| Formula | Symmetry | experimental value | Functional | Result |
|---|---|---|---|---|
| Pd8In2As | P4/mmm, No. 123 | - | phonons alone in r2SCAN, at 300 K | mean free path of electrons at 300 K in r2SCAN, with any correction for spin-orbit coupling 19.5 nm; phonon-limited resistivity at 300 K 12.01 μΩ cm |
| Ta2V3Ge | P63/mmc | - | the Boltzmann equation for a metal (on r2SCAN's electron-phonon coupling, with PBEsol's spin-orbit correction) | mean free path of electrons at 300 K in r2SCAN, with any correction for spin-orbit coupling 1.2 nm; phonon-limited resistivity at 300 K in r2SCAN, with any correction for spin-orbit coupling 134.07 μΩ cm; resistivity at 300 K of a square wire 8 nm wide in r2SCAN, with any correction for spin-orbit coupling 109.8 μΩ cm; Drude lifetime of the electrons at 300 K 4.27 fs; ratio of the highest to the lowest resistivity by direction in r2SCAN, with any correction for spin-orbit coupling 1.56; phonon-limited resistivity at 300 K along the best direction in r2SCAN, with any correction for spin-orbit coupling 101.86 μΩ cm |
| RbIn2As2 | C2/m | - | phonons alone in r2SCAN, at 300 K | mean free path of electrons at 300 K in r2SCAN, with any correction for spin-orbit coupling 7.0 nm; phonon-limited resistivity at 300 K 64.01 μΩ cm |
| Na2MgIn | F-43m, No. 216 | - | phonons alone in r2SCAN, at 300 K | mean free path of electrons at 300 K in r2SCAN, with any correction for spin-orbit coupling 11.0 nm; phonon-limited resistivity at 300 K 15.05 μΩ cm |
| NaHf3Te6 | P-3m1, No. 164 | - | the Boltzmann equation for a metal (on r2SCAN's electron-phonon coupling, with PBEsol's spin-orbit correction) | mean free path of electrons at 300 K in r2SCAN, with any correction for spin-orbit coupling 3.0 nm; phonon-limited resistivity at 300 K in r2SCAN, with any correction for spin-orbit coupling 143.55 μΩ cm; resistivity at 300 K of a square wire 8 nm wide in r2SCAN, with any correction for spin-orbit coupling 115.8 μΩ cm; Drude lifetime of the electrons at 300 K in r2SCAN, with any correction for spin-orbit coupling 5.9 fs; ratio of the highest to the lowest resistivity by direction 109.92; phonon-limited resistivity at 300 K along the best direction 96.13 μΩ cm |
| TaN (tantalum mononitride) | P-62m, No. 189 | resistivity = 128 μΩ cm (ε) | the Boltzmann equation for a metal (on r2SCAN's electron-phonon coupling, with PBEsol's spin-orbit correction) | mean free path of electrons at 300 K in r2SCAN, with any correction for spin-orbit coupling 32.1 nm; phonon-limited resistivity at 300 K 12.14 μΩ cm; resistivity at 300 K of a square wire 8 nm wide in r2SCAN, with any correction for spin-orbit coupling 31.3 μΩ cm; Drude lifetime of the electrons at 300 K in r2SCAN, with any correction for spin-orbit coupling 39.4 fs; ratio of the highest to the lowest resistivity by direction in r2SCAN, with any correction for spin-orbit coupling 1.03; phonon-limited resistivity at 300 K along the best direction in r2SCAN, with any correction for spin-orbit coupling 12.05 μΩ cm |
| ScTi4N5 | Immm, No. 71 | - | phonons alone in r2SCAN, at 300 K | mean free path of electrons at 300 K in r2SCAN, with any correction for spin-orbit coupling 3.9 nm; phonon-limited resistivity at 300 K 24.12 μΩ cm |
| δ′-dititanium nitride | - | - | phonons alone in r2SCAN, at 300 K | mean free path of electrons at 300 K in r2SCAN, with any correction for spin-orbit coupling 5.2 nm; phonon-limited resistivity at 300 K in r2SCAN, with any correction for spin-orbit coupling 38.29 μΩ cm |
| Ca2ScNi7P3 | I-4m2 | - | phonons alone in r2SCAN, at 300 K | mean free path of electrons at 300 K in r2SCAN, with any correction for spin-orbit coupling 5.5 nm; phonon-limited resistivity at 300 K 41.67 μΩ cm |
| MgHf3N4 | Pm-3m, No. 221 | - | the Boltzmann equation for a metal (on r2SCAN's electron-phonon coupling, with PBEsol's spin-orbit correction) | mean free path of electrons at 300 K in r2SCAN, with any correction for spin-orbit coupling 7.9 nm; phonon-limited resistivity at 300 K 16.50 μΩ cm; resistivity at 300 K of a square wire 8 nm wide in r2SCAN, with any correction for spin-orbit coupling 25.0 μΩ cm; Drude lifetime of the electrons at 300 K in r2SCAN, with any correction for spin-orbit coupling 6.6 fs; ratio of the highest to the lowest resistivity by direction in r2SCAN, with any correction for spin-orbit coupling 1.00; phonon-limited resistivity at 300 K along the best direction in r2SCAN, with any correction for spin-orbit coupling 16.50 μΩ cm |
| Zr6ZnIn5 | Cmmm, No. 65 | - | phonons alone in r2SCAN, at 300 K | mean free path of electrons at 300 K in r2SCAN, with any correction for spin-orbit coupling 6.4 nm; phonon-limited resistivity at 300 K in r2SCAN, with any correction for spin-orbit coupling 22.07 μΩ cm |
| Sc3GaN2 | P6_3/mmc, No. 194 | - | phonons alone in r2SCAN, at 300 K | mean free path of electrons at 300 K in r2SCAN, with any correction for spin-orbit coupling 4.9 nm; phonon-limited resistivity at 300 K 49.10 μΩ cm |
| ZrNbAg | P4/nmm, No. 129 | - | phonons alone in r2SCAN, at 300 K | mean free path of electrons at 300 K in r2SCAN, with any correction for spin-orbit coupling 4.1 nm; phonon-limited resistivity at 300 K 28.07 μΩ cm |
| Y3Se2S2 | C2/m, No. 12 | - | phonons alone in r2SCAN, at 300 K | mean free path of electrons at 300 K in r2SCAN, with any correction for spin-orbit coupling 8.6 nm; phonon-limited resistivity at 300 K in r2SCAN, with any correction for spin-orbit coupling 38.45 μΩ cm |
| Zr2Si (dizirconium silicide) | I4/mcm, No. 140 | resistivity = 49.4 μΩ cm (tetragonal) | phonons alone in r2SCAN, at 300 K | mean free path of electrons at 300 K in r2SCAN, with any correction for spin-orbit coupling 9.9 nm; phonon-limited resistivity at 300 K 20.45 μΩ cm |
| HfTa3C4 | Pm-3m, No. 221 | - | the Boltzmann equation for a metal (on r2SCAN's electron-phonon coupling, with PBEsol's spin-orbit correction) | mean free path of electrons at 300 K in r2SCAN, with any correction for spin-orbit coupling 4.3 nm; phonon-limited resistivity at 300 K in r2SCAN, with any correction for spin-orbit coupling 21.36 μΩ cm; resistivity at 300 K of a square wire 8 nm wide in r2SCAN, with any correction for spin-orbit coupling 27.5 μΩ cm; Drude lifetime of the electrons at 300 K 4.28 fs; ratio of the highest to the lowest resistivity by direction in r2SCAN, with any correction for spin-orbit coupling 1.00; phonon-limited resistivity at 300 K along the best direction in r2SCAN, with any correction for spin-orbit coupling 21.36 μΩ cm |